Calculated properties

## cubic NaCl(110)/orthorhombic BaSiN2(010)
r2SCAN+rVV10 results
work of separation (WoS): 0.388 J m⁻²
shortest distance across the interface: 2.66 angstrom
interface dipole: 1.29 eV